Simulation summary

Compound	Symmetry	experimental value	Functional	Enthalpy of formation [eV atom⁻¹]
Cr5B3	No. 140	formation enthalpy = -248.9 kJ/mol, or -0.3225 eV/atom (tetragonal, 298 K)	PET-OMat (a learned potential that was trained on PBE), at its own relaxed structure and not DFT's	-0.45
kesterite CZGSe	-	-	optB88-vdW	-0.36